{"formula": "hexagonal CdSe", "sg": "P63mc, no. 186", "case": "inclusion of four cubically stacked layers on (0001), both interfaces combined, period 57 Å", "xc": "TASK on r²SCAN geometries", "remark": "not checked against measurements", "theoretical band gap narrowing [eV]": 0.049, "valence band edge relative to the perfect crystal's [eV]": 0.016, "conduction band edge relative to the perfect crystal's [eV]": -0.033}
{"formula": "cyclo[CH(CH3)CH2CH2CH2CH2] surface species on platinum (111)", "xc": "r²SCAN+rVV10//rev-vdW-DF2", "remark": "the same calculation in rev-vdW-DF2 missed its lab check on binding energies", "harmonic free energy of adsorption at 10 Pa (200 °C) [eV]": 0.22, "harmonic free energy of adsorption at 10 Pa (300 °C) [eV]": 0.47, "harmonic free energy of adsorption at 10 Pa (400 °C) [eV]": 0.72}
{"formula": "pristine ruthenium (0001) substrate", "case": "surface Ru atom (bonded to 9 Ru, and to Cl and Nb of the adsorbate; 0.1 Å above the adsorbate-free surface's top heavy atom; one of 2 alike) beside intact adsorbed NbCl5, adsorbate coverage of 0.99 per nm²", "xc": "r²SCAN on r²SCAN+rVV10 geometries", "Bader charge of Ru (ground state) [e]": 0.02, "Bader charge of Ru (with the core hole, counting its charge) [e]": -0.25}
{"formula": "cleavage of the Al-O bond in Al(OH)2(H2O)-OSi(OH)3 (a model cluster for Al silicate) by aqueous HCl", "case": "3 extra explicit H2O, [preassociated etchant] = 1 M, via initial coordination of the entering group to the metal", "xc": "r²SCAN-D4/SMD//B3LYP-D4", "remark": "this method missed its lab check; the metal has fewer neighbors than in many solids, so may react far more easily than its film; the metal may hold too few waters; ωB97M-V's barriers on metals are below measured ones; forms with a further bridge, which can be much lower, were left out", "Gibbs energy barrier at 25 °C (largest rise from the reactants or any minimum reached first) [kJ/mol]": 46.2, "log10 of the Eyring rate per bond in s⁻¹ (25 °C, 1 mol/L of preassociated etchant)": 4.7}
{"formula": "β-Si3N4", "case": "complex of a carbon-for-silicon substitution and a carbon-for-nitrogen substitution, charge +2, spin 1/2, on the N site with 3 Si at a mean 1.73 Å, about Cs symmetry, nucleus: Si with 4 N at 1.71 to 1.80 Å, 4.1 Å from the atom with the most spin, mean of 2 alike", "xc": "DD-PBE0 on HSE06 geometries", "remark": "the isotropic part lacks core polarization", "isotropic ²⁹Si hyperfine coupling a [MHz]": -10.4, "axial ²⁹Si hyperfine coupling b (A∥ = a + 2b) [MHz]": -1.29}
{"formula": "[CeO(H2O)6]²⁺ complex in water", "case": "pentagonal bipyramid, spin multiplicity 1", "xc": "ωB97M-V/SMD//B3LYP-D4 with no outer waters", "intrinsic atomic orbital charge on Ce [e]": 1.36, "mean intrinsic atomic orbital charge per water ligand [e]": 0.18, "intrinsic atomic orbital charge on the oxo ligand [e]": -0.45, "intrinsic atomic orbital charge on the most positive H [e]": 0.434}
{"formula": "OH adsorbed on hydroxylated bixbyite Y2O3(111), with 3.1 bridging OH per nm²", "case": "molecular adsorbate, areal density 0.52 nm⁻²", "xc": "r²SCAN+rVV10", "remark": "not checked against measurements; the gap nearly closes, so it's sensitive to the cell and method", "adsorption energy (negative if bound) [eV]": -1.85}
{"formula": "unsupported 6-cation-layer HfO2 (001) slab cleaved from the tetragonal P42/nmc phase", "case": "indices based on a 3.6 × 3.6 × 5.2 Å unit cell, +3% in-plane biaxial strain, no adsorbates, symmetry imposed", "xc": "r²SCAN on r²SCAN+rVV10 geometries", "remark": "not checked against measurements", "energy of the equally strained crystal that it was cut from relative to the bulk monoclinic (P21/c) phase without strain [meV per cation]": 243.6}
{"formula": "a-Ga-Zn-O (cation ratio Ga:Zn = 1:1)", "case": "O atom (neighbours Zn at 1.91 Å (which has 2 O), Zn at 2.00 Å (4 O), Zn at 2.03 Å (5 O), Zn at 2.05 Å (4 O); 3.24 Å from the defect) at an O vacancy holding one H (charge 0; as H on metal; the missing O was bonded to 2 Ga and 2 Zn; nearest metals Zn at 1.9 Å, Ga at 2.1 Å, Ga at 2.1 Å, Zn at 2.3 Å and Zn at 3.2 Å)", "xc": "HSE06 on r²SCAN geometries", "remark": "not checked against measurements; a learned potential made the glass; this form is never the stable one in HSE06", "isotropic ¹⁷O hyperfine coupling [MHz]": -35.6, "principal ¹⁷O hyperfine value (smallest in size) [MHz]": -24.1, "principal ¹⁷O hyperfine value (middle in size) [MHz]": -24.5, "principal ¹⁷O hyperfine value (largest in size) [MHz]": -58.0}
{"formula": "rhombohedral NbBe3", "sg": "R-3m, no. 166", "case": "r2SCAN lattice parameters and atomic positions", "xc": "HSE06 + Boltzmann transport with a constant mean free path", "remark": "the same calculation in r2SCAN missed its lab check", "apparent carrier density from the size of the mean Hall coefficient at 295 K [×10²² cm⁻³]": 1.91, "Hall mobility at 295 K per nm of mean free path [cm²/(V s)]": 1.65}
{"formula": "polar orthorhombic (space group No. 29) HfO2 co-substituted with Al (3.12% of cation sites) and Gd (3.12% of cation sites) plus compensating O-site vacancies (1.56% of O sites)", "case": "zero pressure, one Hf30AlGdO63 SQS", "xc": "PBEsol", "mean static permittivity (at fixed strain)": 22.5, "static permittivity along the long axis a (at fixed strain)": 19.5, "static permittivity along b (at fixed strain)": 24.6, "static permittivity along the polar axis c (at fixed strain)": 23.4}
{"formula": "gaseous TiCp", "case": "name: (cyclopentadienyl)titanium", "xc": "ωB97M-V//ωB97X-D3(BJ)", "remark": "a ground state's spin is unsure", "ground-state spin multiplicity": 4}
{"formula": "Zn adatom on a free-standing 1H-MoS2 monolayer with two neighbouring V_S2 column vacancies, top and bottom S missing in each", "case": "as-landed position, N_sheet = 77 with PBC", "xc": "HSE06+rVV10 on r²SCAN+rVV10 geometries", "highest filled level relative to the vacuum (on the atom's side) [eV]": -6.00, "lowest empty level relative to the vacuum (on the atom's side) [eV]": -4.93}
{"formula": "2H-MoSe2 (space group P63/mmc) with V replacing 2% of the Mo atoms (3.2×10²⁰ cm⁻³)", "case": "ordered uncharged dopants in a bulk layered crystal, r2SCAN+rVV10-optimized lattice of the undoped material, spin-orbit effects ignored", "xc": "r²SCAN on r²SCAN+rVV10 geometries", "remark": "not checked against measurements", "band velocity relative to the undoped band's (corrected for the array's band folding, at the Fermi surface)": 0.95, "spectral weight kept by the unfolded band (at the Fermi surface) [%]": 78, "share of the band on V (at the Fermi surface) [%]": 8.4, "share of the band on the replaced atom before doping (at the Fermi surface) [%]": 1.4}
{"formula": "the gas-phase dissociative ionization e⁻ + GeMe3(NSi2H6) → GeMe3 + NSi2H6⁺ (rearranged) + 2 e⁻", "xc": "PBE0-D3(BJ)//ωB97X-D3(BJ)", "remark": "not checked against measurements", "thermochemical threshold energy at 0 K [eV]": 9.91}
{"formula": "elementary step cyclo[CH2CH2CH2CH2CH2]* → cyclo[CH2CH2CH2CH2CH]* + H* on the Ni(111) surface", "xc": "harmonic transition-state theory on RPBE//rev-vdW-DF2", "remark": "the reactant is unbound in this method, so this means little", "log10 of the forward rate constant in s⁻¹ (200 °C)": 2.5, "log10 of the forward rate constant in s⁻¹ (300 °C)": 4.2, "log10 of the forward rate constant in s⁻¹ (400 °C)": 5.4}
{"formula": "MoC", "sg": "P-6m2", "case": "slip by 1/3[2-1-10] on (01-10)", "xc": "RPBE on r²SCAN geometries", "remark": "not checked against measurements", "unstable stacking fault energy (relaxed only along the normal) [mJ/m²]": 3879}
{"formula": "amorphous InGaZnO4 quenched at 270 K/ps", "case": "In atom (with a share of the trapped electrons; neighbours O at 2.17, 2.22, 2.28 and 2.42 Å; nearest metal Zn at 2.64 Å; 1.41 Å from the defect) at an O vacancy (charge 0; the missing O was bonded to 2 In and 2 Zn; nearest metals In at 1.4 Å, Zn at 2.0 Å, Zn at 2.0 Å, Zn at 3.3 Å and Ga at 3.3 Å)", "xc": "r²SCAN ΔSCF", "remark": "not checked against measurements; a learned potential made the glass; the structure isn't a minimum in HSE06; includes a lasting rearrangement of the glass", "core-level In 3d binding-energy shift (relative to its element's mean in the defect-free film) [eV]": -0.22}
{"formula": "gas-phase reaction MoO2Br2 + Si(CH3)(OSiH3)3 → MoO(OSi(OSiH3)3)(CH3)Br2", "case": "second reactant: a molecular model of a methyl; surface modeled: a low-k organosilicate", "xc": "transition-state theory with Eckart tunneling on PW6B95-D3(BJ)//ωB97X-D3(BJ) (ωB97X-V for some structures)", "remark": "not checked against measurements; another of the model's groups binds in the highest saddle, which may lie too low", "log10 of the rate constant in cm³ molecule⁻¹ s⁻¹ (100 °C, high-pressure limit)": -34.2, "log10 of the rate constant in cm³ molecule⁻¹ s⁻¹ (200 °C, high-pressure limit)": -30.6, "log10 of the rate constant in cm³ molecule⁻¹ s⁻¹ (300 °C, high-pressure limit)": -28.2, "log10 of the rate constant in cm³ molecule⁻¹ s⁻¹ (400 °C, high-pressure limit)": -26.5}
{"formula": "amorphous SiO2 with 4.1 OH per 100 Å² of surface", "case": "reaction O-[C4H12NSi]* + Hf(MeCp)2Me2 → O-Hf(MeCp)2Me* + [C4H12NSi]Me (Hf(MeCp)2Me2 = dimethylbis(methylcyclopentadienyl)hafnium) at a full inhibitor layer of bis(dimethylamino)dimethylsilane (bound by SiMe2(NMe2)2 + H* → SiC4H12N* + C2H7N; 2.1 per nm²), 1.45 nm² slab cell, gas phase at 10 Pa", "xc": "transition-state theory on r²SCAN+rVV10", "remark": "not checked against measurements; a higher saddle may lie on the way; from a constrained structure, not a true saddle; one patch of a glass that a learned potential made; the slab has a lower form; with estimated vibrations", "log10 of the net rate per site in s⁻¹, ignoring competing reactions (150 °C)": -26.7, "log10 of the net rate per site in s⁻¹, ignoring competing reactions (250 °C)": -22.2, "log10 of the net rate per site in s⁻¹, ignoring competing reactions (350 °C)": -19.1}
{"formula": "CpH adsorbed on Hf/N-terminated HfN(100)", "xc": "r²SCAN+rVV10//rev-vdW-DF2", "remark": "the same calculation in rev-vdW-DF2 missed its lab check on binding energies; the program warned about an electronic state", "harmonic free energy of adsorption at 10 Pa (200 °C) [eV]": -0.94, "harmonic free energy of adsorption at 10 Pa (300 °C) [eV]": -0.67, "harmonic free energy of adsorption at 10 Pa (400 °C) [eV]": -0.39}
{"formula": "aqueous-phase ligand substitution step [TiOF2(OH)2]²⁻ + HF ⇄ [TiOF3(OH)]²⁻ + H2O", "xc": "PBE0-D3(BJ)/SMD//B3LYP-D4 with no outer waters", "remark": "not checked against measurements, and ωB97M-V/SMD's mean absolute error on binding constants is 8.1 log units", "log10 of the equilibrium constant at 25 °C": 12.1}
{"formula": "MoOCl4 adsorption on TiN(111) carrying a complete O overlayer in the positions of the next N plane", "case": "molecular adsorbate, areal density 1.08 nm⁻²", "xc": "r²SCAN+rVV10", "remark": "an idealized termination; a bond of the surface opens", "net Bader charge on the adsorbate [e]": -0.62, "work function change on adsorption [eV]": 0.11, "magnitude of the adsorbate's Hirshfeld spin moment [μB]": 0.98}
{"formula": "tetragonal GeO2", "case": "complex of the hydrogen interstitial and a germanium vacancy defect, charge -2, spin 1/2, about Cs symmetry, nucleus: O with 3 Ge at 1.87 to 1.91 Å, 2.66 Å from the atom with the most spin, mean of 2 alike", "xc": "HSE06", "net p spin on the atom (in its PAW sphere) [electrons]": 0.016}